Simulation summary

According to MACE-MPA-0 (machine-learned potential), HgSiO₃ (space group R3̄c) has an average volume per atom of 10.1 Å³ per atom.
According to DFT (r2SCAN), the (110) surface of Fe2Pd3Au (space group P4/mmm) (7.7 Å film) has an electron work function of 4.73 eV.
According to DFT (PBEsol), InZrSb₂ (space group Amm2) has a mean density of states in a window of roughly ±0.4 eV centred on EF of 0.365 states/eV per atom.
According to optB88-vdW, an Ir_Ti center in 1T-TiTe₂ (space group P3̄m1) (site fraction 1/9) has a mean density of states in a window of roughly ±0.4 eV centred on EF of 0.484 states/eV per atom.
At the r2SCAN+rVV10 level, GaCuMn(101̄0) (space group P6̄2m) (20.1-Å-thick slab) shows an electron work function of 4.49 eV.
According to DFT (r2SCAN), AlAgZr₂ (space group I4/mmm) has a mean density of states in a window of roughly ±0.2 eV centred on EF of 0.821 states/eV per atom and an average Fermi velocity of 4.002 10⁵ m/s.
At the DFT (r2SCAN) level, α-AlCuBr₄(101) (space group P4̄2c) (10.0-Å-thick slab) shows an ionization potential (IP) of 5.82 eV.
At the HISS level, TaBiCa₂O₆ (space group R3̄) shows a theoretical widest gap in the density of states around EF of 3.928 eV and a theoretical HOMO-LUMO gap of 3.928 eV.
According to DFT (LDA), an Ir_Ge center in half-Heusler PtTiGe (site fraction 1/8) (remark: doubtful) has a total spin magnetic moment of the cell of 0.496 μB and a maximum local spin moment of 0.165 μB.
At the DFT (r2SCAN) level, an As_Ge center (next to 1 Ge and 3 Si) in SiGe (space group P2₁/m) (6.25% As substitution) shows a lattice parameter a of 5.544 Å, a b of 3.918 Å, a cell parameter along the c axis of 7.841 Å, an average distance from the dopant site to its 4 nearest neighbors of 2.451 Å and a relative variation of the volume per atom of -0.212 %.
According to hybrid DFT (HSE06), a slab model of the (0001) surface of Ni₂Fe₇ (thickness ≈ 7 Å, indexed as {111} in the underlying cubic cell, Ru substituted for the outermost Fe) has a magnetic moment of 2.29 Bohr magnetons per atom.
At the DFT (PBEsol) level, a Cd_Al center in cubic Laves phase Al₂La (space group Fd3̄m) (site fraction 1/32) shows a substitutional energy of 0.27 eV.
According to DFT (PBEsol), a Se_Te center in stannite SnHgCu₂Te₄ (site fraction 1/16) has a substitutional energy of -0.20 eV.
According to r2SCAN+D3(BJ), a Ta_Zr center in IrTi₃Zr₂ (space group R3̄m) (site fraction 1/8) has a mean density of states in a window of roughly ±0.4 eV centred on EF of 1.035 states/eV per atom.
According to DFT (PBEsol), Zn₄CrHf₇N₄ (space group Cm) has a magnetic moment of 0.06 Bohr magnetons per atom.
According to optPBE-vdW, the (100) surface of TiIr2Ga (space group I4/mmm) (6.1 Å film) (remark: doubtful: it includes the strain energy of another functional's geometry) has an E_surf of 2.38 J m⁻².
According to DFT (r2SCAN), CoRhSrSi₂(100) (space group I4̄m2) (6.0-Å-thick slab) has an E_surf of 1.57 J m⁻².
According to r2SCAN+rVV10, a neutral vanadium-on-Pd antisite (site 5 of 5) in GaPd₁₄V (space group P4/mmm) (supercell size: 32 atoms) has a mean density of states in a window of roughly ±0.4 eV centred on EF of 0.906 states/eV per atom.
According to DFT (r2SCAN), CoFe₆(110) (space group I4/mmm) (5.9-Å-thick slab) has an electron work function of 4.91 eV.
According to DFT (PBEsol), the (110) surface of Sc5PdGa4 (space group P4/mmm) (7.0 Å film) has an electron work function of 3.97 eV.
At the r2SCAN+SOC level, a neutral V_Sr center (next to 5 Ga and 3 Pd) in Ga₃PdSr₃ (space group P1̄) (28-atom simulation cell, with respect to the elemental phases) (remark: doubtful: it includes the strain energy of another functional's geometry) shows a defect formation energy of 2.22 eV.
At the DFT (PBEsol) level, MgSr₂Sb₂ (space group Cmc2₁) (remark: doubtful) shows a static dielectric constant κ of 16.5.
Experiment gives C (Fd-3m) a bulk modulus of 443 GPa (diamond). According to DFT (PBEsol), diamond (C) has a B0 of 452 GPa.
At the HSEsol level, an I_Te center (site 1 of 3) in MoWSTe₃ (space group Cm) (site fraction 1/12) shows a theoretical HOMO-LUMO gap of 0.606 eV, a total spin magnetic moment of the cell of 1 μB and a maximum local spin moment of 0.692 μB.